We ran transition-state theory on ωB97M-V//r²SCAN+rVV10 on the reaction [C4H12NSi]* + Ru(C6H6)(chd) → [C4H12NSi]Ru(C6H6)* + chd (Ru(C6H6)(chd) = (benzene)(1,3-cyclohexadiene)ruthenium) at a full inhibitor layer of bis(dimethylamino)dimethylsilane (bound by SiMe2(NMe2)2 + H* → SiC4H12N* + C2H7N; 2.1 per nm²) on a-SiO2 (4.1 OH/nm²) (surface cell area 1.45 nm², p = 10 Pa) (remark: not checked against measurements; from a constrained structure, not a true saddle; one patch of a glass that a learned potential made; the slab has a lower form; the true top may be higher; with estimated vibrations) and found that its log10 of the rate constant of the reaction from the adsorbed state in s⁻¹ (250 °C) is -19.4.
We ran transition-state theory on rev-vdW-DF2//r²SCAN+rVV10 on the reaction O-H* + Ru(PhEt)(Et-chd) → O-Ru(Et-chd)(PhEt·H)* (Ru(PhEt)(Et-chd) = (1-ethyl-1,4-cyclohexadiene)(ethylbenzene)ruthenium) on Cu2O(100) with 5.6 bridging OH per nm² (a model of copper's native oxide) (1.43 nm² cell, gas at 10 Pa) (remark: this method missed its lab check on sticking probabilities; a lower path may exist; crowded by its periodic images; with estimated vibrations) and found that its log10 of the rate constant of the reaction from the adsorbed state in s⁻¹ (250 °C) is -2.7.
We ran transition-state theory on optB88-vdW//r²SCAN+rVV10 on the reaction O-H* + MoCl5 → O-MoCl4* + HCl at a full inhibitor layer of phenol (bound by phenol + OH* → C6H5O* + H2O; 3.6 per nm²), less one molecule per cell, on a-Al2O3 (7.2 OH/nm²) (surface cell area 1.11 nm², p = 10 Pa) (remark: not checked against measurements; one patch of a glass that a learned potential made; the slab has a lower form; with estimated vibrations) and found that its log10 of the rate constant of the reaction from the adsorbed state in s⁻¹ (400 °C) is 6.0.
When the reaction [C5H7O2]* + MoOF4 → F* + [C5H7O2]MoOF3 at a full inhibitor layer of acetylacetone (enol) (bound by Hacac + NH2* → C5H7O2* + NH3; 3.4 per nm²) on amorphous Si3N4 with 4.3×10¹⁴ cm⁻² NH2 and 4.3×10¹⁴ cm⁻² NH (surface cell area 1.16 nm², p = 10 Pa) is calculated with transition-state theory on optB88-vdW//r²SCAN+rVV10 (remark: not checked against measurements; its edge-sharing tetrahedra may be unusually reactive; one patch of a glass that a learned potential made; the slab has a lower form; with estimated vibrations), the log10 of the rate constant of the reaction from the adsorbed state in s⁻¹ (400 °C) is -10.8.
When the reaction Si-H* + Ru(tmm)(CO)3 → Si-Ru(CO)3(tmm·H)* (Ru(tmm)(CO)3 = tricarbonyl(trimethylenemethane)ruthenium) at a full inhibitor layer of butylphosphonic acid (bound by BuPO3H2 + H* → PC4H10O3* + H2; 5.1 per nm²) on 2×1-reconstructed Si(100) with both atoms of each dimer terminated by one H apiece (surface cell area 1.18 nm², p = 10 Pa) is calculated with transition-state theory on HSE06-D3(BJ)//r²SCAN+rVV10 (remark: not checked against measurements; a surface atom is drawn up, over an unknown barrier; from a constrained structure, not a true saddle; its electronic state is in doubt; other bonds change too; with estimated vibrations), the log10 of the rate constant of the reaction from the adsorbed state in s⁻¹ (250 °C) is -48.5.
We ran transition-state theory on optB88-vdW//r²SCAN+rVV10 on the reaction [C2H3O2]* + MoF6 → F* + [C2H3O2]MoF5* at a full inhibitor layer of acetic acid (bound by AcOH → C2H3O2* + ½ H2; 5.6 per nm²) on clean TiN(100) (surface cell area 1.78 nm², p = 10 Pa) (remark: not checked against measurements; each molecule is taken to wait as the bound ion; from a constrained structure, not a true saddle; its electronic state is in doubt; the adsorbed precursor is ionized, so this holds only at about one per cell; with estimated vibrations) and found that its log10 of the rate constant of the reaction from the adsorbed state in s⁻¹ (400 °C) is 5.3.
We ran transition-state theory on optB88-vdW//r²SCAN+rVV10 on the reaction Hf(NMe2)4 → Hf(NMe2)3* + NMe2* (Hf(NMe2)4 = tetrakis(dimethylamido)hafnium) at a full inhibitor layer of thiophene (bound by thiophene → C4H4S*; 2.5 per nm²) on clean ruthenium (0001) surface (surface cell area 1.57 nm², p = 10 Pa) (remark: not checked against measurements; from a constrained structure, not a true saddle; with estimated vibrations) and found that its log10 of the rate constant of the reaction from the adsorbed state in s⁻¹ (250 °C) is -12.7.
When the reaction Ru(tmm)(CO)3 → Ru(tmm)(CO)2* + CO (Ru(tmm)(CO)3 = tricarbonyl(trimethylenemethane)ruthenium) at a full inhibitor layer of acetylacetone (enol) (bound by Hacac + OH* → C5H7O2* + H2O; 3.3 per nm²), less one molecule per cell, on a-HfO2 (6.7 OH/nm²) (surface cell area 1.19 nm², p = 10 Pa) is calculated with transition-state theory on ωB97M-V//r²SCAN+rVV10 (remark: not checked against measurements; from a constrained structure, not a true saddle; one patch of a glass that a learned potential made; with estimated vibrations), the log10 of the rate constant of the reaction from the adsorbed state in s⁻¹ (250 °C) is -9.0.
When the reaction MoCl5 → MoCl4* + Cl* at a full inhibitor layer of (dimethylamino)trimethylsilane (bound by SiMe3(NMe2) + H* → SiC3H9* + C2H7N; 3.0 per nm²), less one molecule per cell, on hydroxylated monoclinic ZrO2(-111), with 4.5 bridging OH per nm² (1.33 nm² cell, gas at 10 Pa) is calculated with transition-state theory on rev-vdW-DF2//r²SCAN+rVV10 (remark: not checked against measurements; with estimated vibrations), the log10 of the rate constant of the reaction from the adsorbed state in s⁻¹ (400 °C) is 9.4.
We ran transition-state theory on ωB97M-V//r²SCAN+rVV10 on the reaction O-H* + HfCl4 → O-HfCl3* + HCl at a full inhibitor layer of (dimethylamino)trimethylsilane (bound by SiMe3(NMe2) + H* → SiC3H9* + C2H7N; 3.9 per nm²) on a-Ta2O5 (4.7 OH/nm²) (surface cell area 1.27 nm², p = 10 Pa) (remark: not checked against measurements; a higher saddle may lie on the way; an unconfirmed saddle; one patch of a glass that a learned potential made; the slab has a lower form; with estimated vibrations) and found that its log10 of the rate constant of the reaction from the adsorbed state in s⁻¹ (250 °C) is -12.0.